A neutral missing Zn atom (v_{Zn}) (site 1 of 3) in cadmium zinc oxide (CdZn₃O₄) in P3m1, trigonal (relative to the pure elements, supercell of 32 atoms) was studied in PBE, where its energy of formation equals 5.08 eV.

chalcopyrite CuInSe₂(110) in I4̄2d, tetragonal (slab thickness = 4.2 Å) was studied in PBE, where its electron affinity χ equals 4.07 eV. When CuInSe2 (I-42d) is measured, the electron affinity is 4.58 eV.

Ga5P2As3 in Imm2 was studied in PBEsol, where its vL (polycrystal) equals 5.324 km/s, its polycrystalline transverse sound velocity equals 3.106 km/s and its Debye temperature from elastic constants equals 368.4 K.

Ge₂S₃Se in P1, triclinic was studied in PET-MAD-S 1.6 (machine-learned potential), where its atomic volume equals 25.3 Å³/atom.